Simulation summary

r2SCAN meta-GGA gives a Hf$_2$Hg(103) slab in I4/mmm, #139 (Hf$_2$Hg-terminated, with Hf$_2$Hg beneath) an average surface stress (f$_{xx}$ + f$_{yy}$)/2 (positive in tension) of 2.4 N/m.